## interstitial H near the Si(001)/HfO2 interface, 0.8 Å into the amorphous HfO2 from interface 2, the lower (001) face of Si against HfO2, bonded to 1 O at charge +1, bonded to 2 Hf at charge -1
hybrid DFT (HSE06) results
remark: one site in one model
net spin magnetic moment in charge state +1: 0.00 Bohr magnetons
minimum bond length at the H atom (H–O bond), charge state +1: 0.961 Å
intrinsic atomic orbital (IAO) partial charge of H in charge state +1: 0.40 e